Calculated properties

Formula, Symmetry, Theory, E_form [eV per atom]
Na2ZnS2, Ibam, r2SCAN, -1.17
BaCaPb, Pnma, HSE06+D3, -0.76
Pd2Se, Pnma, r2SCAN+rVV10, -0.19
Sb4AsTe7, #164, r2SCAN+rVV10, -0.06
SrZnB2O5, C2, PBE0, -2.52
Co3Ge2, #51, r2SCAN, -0.04
Ti3W2O12, #60, HSE06, -2.62
SmTh3Sn12, P4/mmm, r2SCAN, -0.43
GdMnSi, #129, r2SCAN+rVV10, -0.67
YCu2Si2, #139, r2SCAN, -0.63
KCuSe2, Pmmm, rev-vdW-DF2, -0.56
SrNb5Se8, #12, r2SCAN, -1.12
Sc2Ir3Al, #65, r2SCAN, -1.08
Cd2ZnTe3, #44, HSE06, -0.59
AsSe2, #4, rev-vdW-DF2, -0.06
La3Ir2Zn3, #63, r2SCAN, -0.59